surface obtained by adding 4.7 F atoms per nm² to bare W(110), recoil ejection of W from the surface, W kicked along the outward surface normal, bonded to the surface by 10 W-W and 1 W-F bonds, 1.59 Å beneath the topmost atom, 0.85 nm² supercell, T = 0 K; r2SCAN meta-GGA; mean length of its W-W bonds to the surface (before the kick) 2.89 Å; length of its W-F bond to the surface (before the kick) 2.24 Å; Bader charge of the kicked W (before the kick) 0.16 e; mean Bader charge of the F bonded to it (before the kick) -0.71 e; mean Bader charge of the W bonded to it (before the kick) 0.13 e